First-principles data

Formula & Case & Theory & Remark & Result \\
\hline
SiH4 adsorbed on Rh(111) precovered with 6.0 Cl per nm² & 1.01 nm² cell & r2SCAN+rVV10//rev-vdW-DF2 & the same calculation in rev-vdW-DF2 missed its lab check on clean surfaces; a pose with a barely broken bond is lower; an adsorbed state may be short-lived; it may split as it lands; the slab's lower magnetic state isn't used & E_ads (negative if bound) -1.68 eV \\
SiMe3(NMe2) adsorbed on bare Cu2O(111) & molecular adsorption, coverage 0.81 nm⁻² & r2SCAN+rVV10 & not checked against measurements; the surface is metastable, as it has a lower form & adsorption energy E_ads (negative = exothermic) -1.80 eV \\
fluorinated m-HfO₂(-111) (18.3 F/nm²) with adsorbed C₂H₆ & molecular adsorption, coverage 0.76 nm⁻² & RPBE-D3//r2SCAN+rVV10 & not checked against measurements; the surface is metastable, as it has a lower form & adsorption energy E_ads (negative = exothermic) -0.22 eV \\
Ti(OiPr)4 adsorbed on bare Ir(111) & coverage 0.63 per nm², intact & vdW-DF2 & the same calculation in r2SCAN+rVV10 missed its lab check & adsorption energy E_ads (negative = exothermic) -1.32 eV \\